First-principles data

orthorhombic TaNb2Mo3 [Cmmm]; r2SCAN+rVV10; density of states within about 0.2 eV of the Fermi energy 0.654 states/eV per atom
monoclinic Cd3HgSe4 [Pm]; TASK; calculated largest Eg near the Fermi energy 1.274 eV; calculated gap between the highest occupied and lowest unoccupied levels 1.274 eV
cubic MgNbOsGa [F-43m], neutral Nb(Mg) center, 32-atom host supercell; AM05 (remark: doubtful: the moment doesn't fit the electron count, so bands are partly filled on this k-mesh); calculated gap between the highest occupied and lowest unoccupied levels 0.000 eV
(110) tetragonal Ti3MoRu2 surface [P4/mmm], t_film = 8.7 Å; HSE06; calculated energy band gap 0.00 eV